Simulation summary

Within r²SCAN, fluorine incorporated in place of oxygen in a low-density amorphous InGaZnO4 network (mass density 4.75 g/cm³) (parent site O, CN = 3: Ga (1.81 Å), In (2.05 Å), In (2.21 Å)) (remark: a learned potential made the glass; not checked against measurements; one site in one model; may include the glass's own relaxation) is found to have a transition level (1+/1−) below Ec of -0.42 eV.
the C_B–H_ad complex in free-standing monolayer h-BN was studied in r2SCAN+rVV10 with spin–orbit coupling (remark: the same atoms are lower as another defect; one charge is never the lowest in HSE06 (negative U); the conduction band edge is a weakly bound state; such values missed their lab check), where its double donor level (2+/1+) below Ec equals 6.18 eV.